DFT results

[r²SCAN+rVV10] ScInS2 in R-3m: bulk modulus B = 55 GPa
[DFT (r2SCAN)] NbMo2Te5I in Pmmn: ΔH_f = -0.4 eV per atom